r²SCAN-D4//PBE0-D3(BJ) predicts that the gas-phase reaction P(nPr)3 → PH(nPr)2 + propene (remark: not checked against measurements) has a reaction enthalpy at 298 K of 104.1 kJ/mol.
rev-vdW-DF2 gives the reaction CH3CCH* → CH3CC* + H* on Al-terminated θ-CuAl2(001) (remark: not checked against measurements; the surface itself rearranges) a reaction energy (each species adsorbed separately) of 0.93 eV.
r²SCAN predicts that Al2BLaRu2 [No. 123] (at the r2SCAN equilibrium geometry) has a product ρλ of resistivity and mean free path (constant mean free path, along a) of 27.3 ×10⁻¹⁶ Ω m², a product ρλ of resistivity and mean free path (constant mean free path, along c) of 19.4 ×10⁻¹⁶ Ω m² and a product ρλ of resistivity and mean free path (constant mean free path, from the conductivity's mean over directions) of 24.1 ×10⁻¹⁶ Ω m².
r²SCAN+rVV10 gives the noncentrosymmetric orthorhombic Pca2₁ polymorph of Hf0.5Zr0.5O2 ((001) film, -1% biaxial strain, one Hf16Zr16O64 SQS) a mean Born effective charge of Hf of 5.25 e, a mean Born effective charge of Zr of 5.34 e and a mean Born effective charge of O of -2.65 e.
ωB97X-D3(BJ) predicts that the transition state for the gas-phase ligand-exchange reaction Al(CH3)2Cl + SiH2Cl2 → Al(CH3)Cl2 + SiH2ClCH3 (reaction path with 2S+1 = 1) has a Si-C distance (forming bond) of 2.20 Å and a Si-C Mayer bond order (forming bond) of 0.61.
HSE06-D3(BJ) on r²SCAN+rVV10 geometries predicts that a 3-layer stack of GaS in AbbA CaaC AbbA stacking (sites labeled bottom to top, uppercase for anions and lowercase for cations) (remark: not checked against measurements) has an electrostatic potential step (vacuum above minus below) of 0.0 mV and an out-of-plane 2D polarization (positive upward) of 0.000 pC/m.
r²SCAN on r²SCAN+rVV10 geometries predicts that one NO molecule in hydrogen-containing amorphous carbon (36 at.% H, cell formula C96H54) (guest in the most stable position of one cell, its centre 2.64 Å from the nearest atom of the empty glass, nearest guest–host pair N–H at 2.37 Å) (remark: not checked against measurements; the glass is a bond-switching model; the search can miss sites where the gas takes an electron or reacts) has a solution energy (from the free gas, negative if bound) of -0.13 eV.
transition-state theory on r²SCAN+rVV10 (no better than guessing on published processes) predicts that the initial uptake of tricarbonyl(trimethylenemethane)ruthenium with no inhibitor on bare Ru(0001) versus amorphous Ta2O5 with 4.7 OH per nm² (precursor at 10 Pa) (remark: this method missed its lab check on sticking probabilities; first steps on ideal surfaces, not a film's selectivity; one patch of a glass that a learned potential made; the limits are for a further step that takes 1 s or no time; the slab has a lower form; this approach missed its lab check on selectivity; uptake on Ru(0001) may be too high; uptake on Ta2O5 may be too low) has a lower limit of log10 of the uptake rate on Ru(0001) over that on Ta2O5 (150 °C) of 7.5, a lower limit of log10 of the uptake rate on Ru(0001) over that on Ta2O5 (250 °C) of 7.0, a lower limit of log10 of the uptake rate on Ru(0001) over that on Ta2O5 (350 °C) of 6.6, a upper limit of log10 of the uptake rate on Ru(0001) over that on Ta2O5 (150 °C) of 8.7, a upper limit of log10 of the uptake rate on Ru(0001) over that on Ta2O5 (250 °C) of 10.5 and a upper limit of log10 of the uptake rate on Ru(0001) over that on Ta2O5 (350 °C) of 11.0.
HSE gives Si_i in cubic AlP (remark: a lower state may be missing; a charge may not be stable; this method missed its lab check on levels) a zero phonon line (hole capture at charge +1) of 1.40 eV, a relaxation energy (hole capture at charge +1) of 0.69 eV, a mean phonon energy (hole capture at charge +1) of 20 meV, a lower bound on the Huang Rhys factor (hole capture at charge +1) of 34.7, a classical barrier to nonradiative capture (hole capture at charge +1) of 0.18 eV and an emission peak if radiative (hole capture at charge +1) of 0.71 eV.
ωB97X-D3(BJ) predicts that the transition state for the gas-phase protolysis reaction Al(CH3)3 + HCOOH → Al(HCOO)(CH3)2 + CH4 (reaction path with 2S+1 = 1) has a Al-C distance (breaking bond) of 2.10 Å, a Al-C Mayer bond order (breaking bond) of 0.69, a H-O distance (breaking bond) of 1.16 Å, a H-O Mayer bond order (breaking bond) of 0.55, a Al-O distance (forming bond) of 1.91 Å and a Al-O Mayer bond order (forming bond) of 0.58.
DFT-LDA predicts that rock-salt MgO with 3 Be for Mg in 16 formula units (one quasi-random cell, stress-free) (remark: not checked against measurements) has an energy relative to 0.812 rock-salt MgO + 0.188 wurtzite BeO of 258.5 meV per formula unit.
DD-r²SCAN predicts that Li_Ga in GaP (charge-state-specific ground-state geometry) (remark: not checked against measurements) has a relaxation volume (charge -2, Fermi level at the valence band top) of 0.4 Å³, a relaxation volume (charge -2, Fermi level at the conduction band bottom) of 6.1 Å³, a slope of the formation energy with tensile biaxial strain in the (001) plane (charge -2, Fermi level at the valence band top) of -3 meV/% and a slope of the formation energy with tensile strain under uniaxial stress along [110] (charge -2, Fermi level at the valence band top) of -1 meV/%.
RPBE//rev-vdW-DF2 predicts that the reaction CH2CHCH2* → CH2CCH2* + H* on Mo(111) (remark: not checked against measurements) has a reaction energy (each species adsorbed separately) of -0.01 eV.
rev-vdW-DF2 predicts that atomic O adsorbed on Ru/Si-terminated CsCl-type RuSi(110) precovered with 13.4 O per nm² (0.97 nm² cell) (remark: the surface itself rearranges; the layer rearranges into a lower form than its reference; may include a further rebuilding of the surface) has a net Bader charge on the adsorbate of -1.52 e, a work function change on adsorption of 0.11 eV and a highest harmonic wavenumber of the adsorbate of 627 cm-1.
r²SCAN gives an O atom (neighbours Ga at 1.85 Å (which has 4 O), Ga at 1.95 Å (5 O), In at 2.11 Å (5 O); 2.94 Å from the defect) at an O vacancy (charge +1; the missing O was bonded to 1 In and 2 Ga; nearest metals Ga at 1.8 Å, Ga at 2.0 Å, In at 2.1 Å, Ga at 3.6 Å and Ga at 3.6 Å) in amorphous oxide of In and Ga in the atomic ratio 1:5 (remark: a learned potential made the glass; this form is never the stable one in HSE06) a net s spin on the atom (in its PAW sphere) of 0.007 electrons and a net p spin on the atom (in its PAW sphere) of 0.042 electrons.
r²SCAN+rVV10 gives HfF4(ads) on a-SiO2, Si-CH3 site density 4.1 /nm² (undissociated, 0.69 molecules/nm²) (remark: not checked against measurements; one small patch, and a learned potential made the glass) an adsorption energy (negative if bound) of -1.01 eV.
transition-state theory on HSE06-D3(BJ)//r²SCAN+rVV10 predicts that the reaction Ru(PhEt)(Et-chd) → Ru(PhEt)* + Et-chd (Ru(PhEt)(Et-chd) = (1-ethyl-1,4-cyclohexadiene)(ethylbenzene)ruthenium) at a full inhibitor layer of acetylacetone (enol) (bound by Hacac + NH2* → C5H7O2* + NH3; 3.4 per nm²), less one molecule per cell, on non-crystalline Si3N4 with 4.3 surface NH2 and 4.3 surface NH per square nanometer (10 Pa gas pressure, 1.16 nm² cell) (remark: not checked against measurements; from a constrained structure, not a true saddle; its edge-sharing tetrahedra may be unusually reactive; one patch of a glass that a learned potential made; the slab has a lower form; with estimated vibrations) has a log10 of the rate constant of the reaction from the adsorbed state in s⁻¹ (250 °C) of 6.0.
optB88-vdW//r²SCAN+rVV10 gives the reaction RuO4 → RuO3* + O* at a full inhibitor layer of ethanethiol (bound by EtSH → C2H5S* + ½ H2; 5.0 per nm²), less one molecule per cell, on bare TiN(100) (1.78 nm² cell) (remark: not checked against measurements; its electronic state is in doubt; other bonds change too; the inhibitors move aside, over an unknown barrier) a transition-state energy (relative to the separated reactants) of -4.91 eV, an activation barrier (from the adsorbed state) of 1.11 eV, a shift of the transition-state energy by the inhibitor (inhibited less uninhibited surface, each at its best site) of 1.15 eV and a reaction energy (from the separated reactants to the adsorbed products) of -5.15 eV.
r²SCAN+rVV10 predicts that the band of the O-H stretch of hydrogen-bonded OH bonded to Si (the higher in wavenumber of 2 such; one mode per cell) on amorphous Si2N2O with 1.7 NH2, 3.4 OH and 3.4 NH per nm² (1.2 nm² cell) (remark: such values missed their lab check in r2SCAN+rVV10; one small patch, and a learned potential made the glass) has a harmonic wavenumber of 3657 cm-1 and a harmonic wavenumber with D in place of H of 2661 cm-1.
transition-state theory on r²SCAN+rVV10 predicts that the reaction AsH3(g) + H* → AsH2* + H2(g) (exchange with a surface group; the two bonds swap partners) at a surface Ge atom next to Si on H-covered Si(001)-2×1 (2.36 nm² cell) (remark: not checked against measurements) has a log10 of the rate of crossing the barrier in s⁻¹ (from the gas at 1 Torr, per free site, 400 °C) of -9.8, a log10 of the rate of crossing the barrier in s⁻¹ (from the gas at 1 Torr, per free site, 600 °C) of -6.7, a log10 of the rate of crossing the barrier in s⁻¹ (from the gas at 1 Torr, per free site, 800 °C) of -4.8 and a log10 of the rate of crossing the barrier in s⁻¹ (from the gas at 1 Torr, per free site, 1000 °C) of -3.4.
r²SCAN predicts that Si-substituted Hf0.5Zr0.5O2 (monoclinic, P21/c) with a Si cation fraction of 18.8% (fully relaxed Hf13Zr13Si6O64 supercell, one special quasi-random structure) (remark: not checked against measurements; the monoclinic phase is strongly distorted) has a shortest edge of the pseudocubic cell of 5.048 Å, a middle edge of the pseudocubic cell of 5.059 Å and a longest edge of the pseudocubic cell of 5.350 Å.
r²SCAN+rVV10 gives Cl2 adsorbed on bare Ge(100), with buckled dimers (p(2×2)) (coverage 0.78 per nm², reacted: split into 2 × Cl (on Ge), 1 Cl-Cl bond opened) a nonlocal dispersion term of the adsorption energy of -0.17 eV.
r²SCAN+rVV10 predicts that a freestanding HfO2 membrane with (001) faces and 4 cation layers, derived from the polar oIII polymorph (Pca2_1) ([001] polar axis, fluorine replacing oxygen 2 for 1, 2 O replaced per 26 Å² on each face, face polarity from the unrelaxed cut) (remark: not checked against measurements; the film left that phase as it relaxed, and what it became depends on the search) has a spacing between cation layers 1 and 2 (counted from the polarization's positive face) of 2.808 Å, a spacing between cation layers 2 and 3 (counted from the polarization's positive face) of 2.319 Å and a spacing between cation layers 3 and 4 (counted from the polarization's positive face) of 2.808 Å.
HSE06 ΔSCF on r²SCAN+rVV10 geometries gives a C atom (bonded to 3 H and C; one of 2 alike) of gaseous diethyltellurium (TeEt2) (free gas-phase molecule) (remark: its lab check passed, but lacked some of these elements) a core-level C 1s binding energy (from the vacuum level, calibrated to one measured line) of 290.64 eV and a core-level C 1s binding-energy shift (relative to C bonded to 4 H in gaseous CH4) of -0.20 eV.